Computed values

C4H8N2O2Se [P-1] was studied in r2SCAN+D3(BJ) (remark: doubtful), where its hole mass (harmonic mean over directions) equals 3.742 m_e.

Within GLLB-SC, ordered PbS0.5Te0.5 [I-42d, No. 122] (remark: doubtful) is found to have a hole mass (harmonic mean over directions) of 0.690 m_e.

Within rSCAN, LiHg2InSe2S2 [P-4] (+2% biaxial strain in the (001) plane) is found to have a hole mass (harmonic mean over directions) of 0.361 m_e.

Cs2NaSbO4 [I-4] was studied in DFT-r2SCAN (remark: doubtful), where its hole mass (harmonic mean over directions) equals 3.317 m_e.

ZrTi2Pt3Si3 [P3m1, No. 156] was studied in vdW-DF-C09 (remark: doubtful), where its hole mass (harmonic mean over directions) equals 0.684 m_e.

Within DFT-r2SCAN, Cs4Li2PBi [Amm2, No. 38] (remark: doubtful) is found to have a hole mass (harmonic mean over directions) of 1.595 m_e.

lutetium(III) sulfide (Lu2S3) [R-3m, No. 166] (biaxially strained by +1% in the (0001) plane) was studied in r2SCAN+rVV10, where its hole mass (harmonic mean over directions) equals 0.834 m_e.

Sr3AsClBr2 [P4/mmm] (-1% biaxial strain in the (001) plane) was studied in DFT-r2SCAN, where its hole mass (harmonic mean over directions) equals 0.413 m_e, its energy relative to the unstrained cell equals 2.240 meV/atom and its mean in-plane stress, positive in tension equals -0.969 GPa.

Within AM05, tetragonal SnTiO3 [P4mm, No. 99] is found to have a hole mass (harmonic mean over directions) of 0.469 m_e, a shear modulus (Hill average) of 38.36 GPa, a Young's modulus (Hill average) of 97.35 GPa, an elastic constant C11 of 188.6 GPa and an elastic constant C12 of 84.09 GPa.

Within SOGGA, PbSnMgSe3 [P21/m] is found to have a hole mass (harmonic mean over directions) of 0.183 m_e.

ordered IrSnSe0.5S0.5 [Pc, No. 7] (+2.4% (010) biaxial strain, out-of-plane dimension fixed) was studied in r2SCAN+rVV10+SOC, where its hole mass (harmonic mean over directions) equals 0.249 m_e.

lutetium tantalate (LuTaO4) [Cmc21, No. 36] (+2% uniaxial strain parallel to [001]) was studied in LAK, where its hole mass (harmonic mean over directions) equals 1.963 m_e.

InGaAl8As4P6 [Pm] was studied in DFT-r2SCAN, where its hole mass (harmonic mean over directions) equals 0.311 m_e and its median energy of the optical transitions equals 5.008 eV.

Within DFT (LDA), InLiO2 [P63/mmc] (on the lattice of YLiO2) (remark: doubtful) is found to have a hole mass (harmonic mean over directions) of 1.933 m_e.

Sr2AgAuO4 [C2/m, No. 12] was studied in DFT-r2SCAN (remark: doubtful: two programs disagree under PBEsol), where its hole mass (harmonic mean over directions) equals 0.807 m_e.

Within AM05, Mg2LuSbO6 [C2/m, No. 12] (remark: doubtful) is found to have a hole mass (harmonic mean over directions) of 1.312 m_e.